Crystal & Case & Method & Mean net atomic charge (Bader) of added Br with 1 Ge neighbours [e] & Mean length of the Br-Ge bonds formed by added Br with Ge coordination number 1 [Å] \\
\hline
Ge(110), H-capped at every top Ge atom, with Br in place of 4.4 H per nm² & surface area of 1.36 nm² per cell & r2SCAN+rVV10 & -0.46 & 2.340 \\